{"formula": "clean GaAs(001)-β2(2×4)", "case": "reaction Si2H6(g) → SiH3* + SiH3* (dissociative adsorption; SiH3 goes to the Ga atom and SiH3 to the As atom) at a threefold atom at the trench's edge and the dimer atom that it bears (bare Ga and bare As), periodic surface cell, 2.55 nm²", "xc": "r2SCAN+rVV10", "d(Si–Ga) at the TS (bond formed) [Å]": 2.59, "d(Si–As) at the TS (bond formed) [Å]": 2.49, "transition-state interatomic distance of the Si–Si bond broken in the reaction [Å]": 2.68, "lower bound on the imaginary frequency of the transition state [cm⁻¹]": 243}